{"compound": "Ge2Sb2Te5", "space_group": "P-3m1", "method": "r²SCAN+rVV10", "1L electron affinity [eV]": 4.15, "layer thickness d (between outermost atomic centres) [angstrom]": 14.24, "layer strain upon isolation from the bulk [%]": -0.3, "repeat distance per layer in the bulk [angstrom]": 17.21, "min. interlayer contact length [angstrom]": 3.88}
{"compound": "NbO(AsO₄)", "space_group": "P4/n", "system": "Si_{As} center", "method": "r²SCAN with HSE06 band edges", "number of unpaired electrons in the +1 charge state": 0.00, "number of unpaired electrons in the 0 charge state": 1, "number of unpaired electrons in the -1 charge state": 0.00}
{"compound": "(010)-oriented AgAsS surface", "space_group": "Pnma", "system": "terminated by half a layer of AgAsS, with AgAsS beneath, from the bulk band edges", "method": "DFT-r2SCAN", "conduction band minimum below the vacuum level [eV]": 4.59}
{"compound": "Cs2I4O11", "space_group": "P21/c", "system": "K on Cs's site, site 4e at 0.37 0.25 0.43", "method": "r²SCAN with HSE06 band edges", "zero-phonon line for hole capture in charge state -2 [eV]": 2.71, "relaxation energy E_rel (hole capture, initial charge -2) [eV]": 1.14, "average phonon energy for hole capture in charge state -2 [meV]": 39, "crossing-point barrier for nonradiative multiphonon hole capture by the center in charge state -2 [eV]": 0.54, "emission peak energy for radiative hole capture in charge state -2 [eV]": 1.57, "emission FWHM at 300 K for hole capture in charge state -2 [eV]": 0.62}
{"compound": "HgCd₃Te₄", "space_group": "P4̄m2", "method": "r²SCAN+rVV10 with HSE06 band edges", "Fermi-level limit for hole doping measured upward from the top of the valence band [eV]": -0.23, "n-type doping limit (E_CBM − EF) [eV]": -0.12}
{"compound": "hexagonal La2O3", "space_group": "P-3m1", "system": "F on O's site next to a vacancy of La", "method": "PBE0", "remark": "the host may rearrange around F_O–v_La(0); F_O–v_La can rearrange into a lower defect; the host may rearrange around v_La(-1)", "binding energy Eb for (F_{O}–V_{La})[0] formed from F_{O}[1+] + V_{La}[1-] (positive if bound) [eV]": 0.42}
{"compound": "(001)-oriented bilayer nickelate La₃Ni₂O₆ surface", "system": "La-terminated, with 2 O beneath", "method": "DFT-r2SCAN", "electron work function [eV]": 3.23}
{"compound": "body-centered cubic Nb", "system": "isolated Ga solute atom", "method": "DFT-r2SCAN", "remark": "it replaces Nb", "E_sol relative to the pure solute element [eV]": -0.78, "heat of solution ΔH_sol at the solubility limit [eV]": 0.35, "solute relaxation volume [Å³ per solute atom]": -3.2, "strongest solute–vacancy binding energy among neighboring sites [eV]": 0.41}
{"compound": "monoclinic ZrO₂", "space_group": "P2₁/c", "system": "La_{Zr}–Ge_{Zr} pair", "method": "DFT-HSE06", "net magnetic moment of the defect with charge +2 [μB]": 3, "net magnetic moment of the defect with charge 0 [μB]": 1, "net magnetic moment of the defect with charge -1 [μB]": 0, "net magnetic moment of the defect with charge -3 [μB]": 0}
{"compound": "Na₂PdS₂", "space_group": "Cmc2₁", "system": "V_{Na}[0] center, Wyckoff 4a, (x, y, z) = (0, 0.07, 0), Na-rich chemical potentials", "method": "DFT-r2SCAN", "formation enthalpy [eV]": 2.76}
{"compound": "(101̄2)-oriented LuCuS₂ surface", "space_group": "P3m1", "system": "S-terminated, with Lu beneath, from the bulk band edges", "method": "DFT-HSE06", "conduction band minimum below the vacuum level [eV]": 3.03}
{"compound": "(100)-oriented GaAl₃N₄ surface", "space_group": "Pmn2₁", "system": "GaAlN₂-terminated, with Al₂N₂ beneath, from the bulk band edges", "method": "DFT-r2SCAN", "VBM depth below vacuum [eV]": 6.28}